Simulation summary

With LAK on r²SCAN geometries, we obtain for a Zn atom (bonded to 5 O; 3.86 Å from the defect) at an O vacancy holding two H (charge +2; as one H on metal and a hydroxyl; the missing O was bonded to 2 In and 2 Ga; nearest metals Ga at 1.8 Å, In at 2.0 Å, Ga at 2.4 Å, In at 2.6 Å and In at 3.7 Å) in a-InGaZnO4 (cooling rate 270 K/ps) (remark: such values missed their lab check; a learned potential made the glass; the sign means little, as η is near 1) a quadrupole coupling C_Q of ⁶⁷Zn of -13.0 MHz.